First-principles data

Q: What does PBEsol on HSE06 geometries give for F on O's site next to interstitial F in monoclinic HfO2 (P21/c) (charge +1, spin 1/2, on the O site with 3 Hf at a mean 2.08 Å, about C1 symmetry, nucleus: Hf with 7 O at 2.04 to 2.24 Å, 4.24 Å from the atom with the most spin) (remark: a lower, rearranged state exists; the isotropic part lacks core polarization)?
A: The Hf-177 isotropic HFCC is 10.2 MHz and the axial hyperfine constant b of hafnium-177 with A∥ = a + 2b is 3.32 MHz.

Task: estimate the HSE06 result for F on O's site next to Li on Zn's site in InGaZnO4 (P2/m) (Ga and Zn ordered in rows, charge +1, spin 1/2, on the O site with 3 In and 1 Zn at a mean 2.12 Å, about Cs symmetry, nucleus: Ga with 5 O at 1.85 to 2.09 Å, 1.97 Å from the atom with the most spin, mean of 2 alike).
Answer: ⁶⁹Ga quadrupolar coupling constant CQ 22.0 MHz, quadrupolar asymmetry parameter ηQ 0.74, Voronoi spin population of the atom -0.011 electrons, s-orbital spin population in the atom's PAW sphere -0.004 electrons, atomic p spin population ρp (PAW sphere) -0.009 electrons and atomic d spin population ρd (PAW sphere) -0.001 electrons

Q: What does r²SCAN+rVV10 give for the ligand transfer F* + AlCl(CH3)2 → Cl* + AlF(CH3)2, which hands Cl to a top Si atom (originally bonded to 3 O and 1 F) on non-crystalline SiO2 with 4.1 F atoms per square nanometre (1.45 nm^2 surface supercell) (remark: one patch of a glass that a learned potential made)?
A: The Cl-Si separation at the saddle point (bond formed in the reaction) is 2.40 Å, the Al-F separation at the saddle point (bond formed in the reaction) is 1.86 Å, the aluminum-chlorine distance in the transition-state geometry, for the bond that breaks is 2.27 Å, the fluorine-silicon distance in the transition-state geometry, for the bond that breaks is 1.76 Å and the ω_imag at the TS, lower bound on its absolute value is 63 cm^-1.

Q: What does transition-state theory on r²SCAN+rVV10 give for the reaction RuCp2 → C10H9Ru* + H* (by C-H scission; RuCp2 = bis(cyclopentadienyl)ruthenium) on TiN(111) terminated by a full O overlayer where the next N plane would sit, with one H per three O (0.93 nm² periodic slab, gas held at 10 Pa) (remark: this method missed its lab check on sticking probabilities; a structure isn't fully relaxed; the product can fall back, so it assumes a further step that takes 1 s; with estimated vibrations)?
A: The log10 of the net rate per site in s⁻¹ at 150 °C, ignoring competing reactions is -32.1, the log10 of the net rate per site in s⁻¹ at 250 °C, ignoring competing reactions is -25.9, the log10 of the net rate per site in s⁻¹ at 350 °C, ignoring competing reactions is -22.1 and the log10 of the net rate per site in s⁻¹ at 450 °C, ignoring competing reactions is -20.6.